First-principles data

Zr6MnRu3Ga2O2 in R-3m by DFT-r2SCAN -> net magnetization 0.0 μB per atom